Computed values

Formula, Space group, Case, Theory, Remark, Result, experimental value
D4 AgSbTe2, -, "(110) surface plane, 6.0 Å slab", HSE06, -, computed minimum direct band gap 1.198 eV, -
Ba2P7Br, "P2_1/m, no. 11", "point defect Ge_P (site 5 of 5), 1 out of 28", BLYP+D3, "doubtful: the moment doesn't fit the electron count, so bands are partly filled on this k-mesh", computed maximum bandgap in the neighbourhood of the Fermi energy 0.656 eV; computed ε(lowest unoccupied) − ε(highest occupied) 0.000 eV, -
GeSiO4, "P-42_1m, no. 113", -, PBEsol, -, computed maximum bandgap in the neighbourhood of the Fermi energy 2.964 eV; computed ε(lowest unoccupied) − ε(highest occupied) 2.964 eV, -
TaCo2B4, Immm, "(001) surface, 6.2 Å film", r2SCAN, -, avg. NN distance rNN 1.933 Å; separation of the film's two opposite outermost atomic planes 4.461 Å; minimum distance between any two atoms 1.783 Å, -
Ru3CoAgAl5, "Cm, no. 8", -, r2SCAN+rVV10, -, electronic density of states near the Fermi level (within about 0.4 eV) 0.360 states/eV per atom; spin polarization near the Fermi level -20.09 %; largest local spin magnetic moment μ_spin 2.066 Bohr magnetons, -
CuNi3Al6, "Amm2, no. 38", -, r2SCAN, -, computed band gap Eg 0.00 eV, -
YZr5N6, "C2/m, no. 12", -, PBEsol, -, electronic density of states near the Fermi level (within about 0.4 eV) 0.302 states/eV per atom, -
Ti2In2N, "R-3m, no. 166", "(11-20) surface plane, 10.9 Å slab", PBEsol, -, surface formation energy 1.46 J m⁻², -
MnFeHfSi2, "I-4m2, no. 119", "neutral point defect C_i, 25-atom supercell", HSE06, -, electronic density of states near the Fermi level (within about 0.4 eV) 0.251 states/eV per atom; spin polarization near the Fermi level -7.61 %; total spin magnetic moment of the cell 27.19 Bohr magnetons; largest local spin magnetic moment μ_spin 3.341 Bohr magnetons, -
B1 ScSe, -, "point defect In_Sc, 1 out of 16", PBEsol, -, "cell length a 5.439 Å; doped-site bond distance d_avg, averaged over the 6 nearest neighbours 2.782 Å; change in average atomic volume 2.395 %", -
Pt3Al, "Pm-3m, no. 221", -, r2SCAN-L, -, electronic density of states near the Fermi level (within about 0.4 eV) 0.619 states/eV per atom, -
Al3B2P4As, "Cm, no. 8", -, PBEsol, -, volume 16.9 Å3/atom, -
TaNbAs2, "Pc, no. 7", -, HSE06, -, volume 17.2 Å3/atom, -
WMo2CrN4, "P-6m2, no. 187", -, PET-OMat-S (machine-learned potential), -, softest optical mode frequency at q = 0 (negative if unstable) 101.5 cm-1, -
ZrPdIn2, "Cmcm, no. 63", "(001) surface plane, 10.4 Å slab", optB88-vdW, doubtful: it includes the strain energy of another functional's geometry, surface formation energy 1.38 J m⁻², -
CaLa5, "P4/mmm, no. 123", -, HSE12s, -, electronic density of states near the Fermi level (within about 0.4 eV) 1.325 states/eV per atom, -
Sc3Rh, "Pnma, no. 62", "(010) surface plane, 12.6 Å slab", HSE06, -, computed band gap Eg 0.00 eV, "bulk Sc3Rh (phase not stated): band gap 0 eV (a metal, no gap)"
Pd8Al2Sb, C2/m, "(100) surface, 13.2 Å film", SG4, -, WF 4.45 eV, -
EuFCl, P4/nmm, -, HSE06, -, largest local spin magnetic moment μ_spin 6.726 Bohr magnetons, -
pyrite-type PdN2, "Pa-3, no. 205", "point defect As_N, 1 out of 32", MS-PBEl, -, computed ε(lowest unoccupied) − ε(highest occupied) 0.000 eV, -
MgHfNiCu, "F-43m, no. 216", "(110) surface plane, 4.4 Å slab", r2SCAN, -, electronic density of states near the Fermi level (within about 0.2 eV) 0.833 states/eV per atom, -
Cs2TlCl5, "I4mm, no. 107", "(100) surface plane, 15.4 Å slab", r2SCAN, -, ionization potential 7.52 eV, -
Hf2ZrVSe8, "P2/m, no. 10", "point defect Nb_Hf (site 1 of 2), 1 out of 4", HSE06+D3(BJ), -, total spin magnetic moment of the cell 3.005 Bohr magnetons; largest local spin magnetic moment μ_spin 1.785 Bohr magnetons, -
Mo2AsS2, "P2_1/m, no. 11", "(010) surface plane, 4.7 Å slab", HSE06, -, electronic density of states near the Fermi level (within about 0.2 eV) 0.275 states/eV per atom, -